α-cristobalite SiO2(101) with 4.9 Si-H per nm², etch step (*O)3SiH + HF(g) → (*O)2SiHF + *OH (HF breaking the Si-O back bond), 1.63 nm² supercell by r2SCAN+rVV10 -> Si-F distance at the transition state (a bond that the reaction forms) 1.90 Å, O-H distance at the transition state (a bond that the reaction forms) 1.10 Å, fluorine–hydrogen separation in the transition state for the bond that breaks 1.28 angstrom, silicon–oxygen separation in the transition state for the bond that breaks 1.79 angstrom, TS imag. freq. (lower limit) 521 1/cm
(110) surface of silicon with every outermost atom terminated by a single hydrogen atom, etch step (*Si)(*SiH)2SiF + HF(g) + HF(g) → (*Si)(*SiH)SiF2 + *SiH2 + HF(g) (HF breaking the Si-Si chain bond, with a second HF as the proton's relay), 1.25 nm² supercell by r2SCAN+rVV10 -> Si-F distance at the transition state (a bond that the reaction forms) 1.98 Å, F-H distance at the transition state (a bond that the reaction forms) 1.11 Å, Si-H distance at the transition state (a bond that the reaction forms) 1.73 Å, F-H distance at the transition state (a bond that the reaction breaks, shorter of two) 1.18 Å, F-H distance at the transition state (a bond that the reaction breaks, longer of two) 1.35 Å, TS bond distance of the Si–Si bond cleaved in the reaction 2.56 angstrom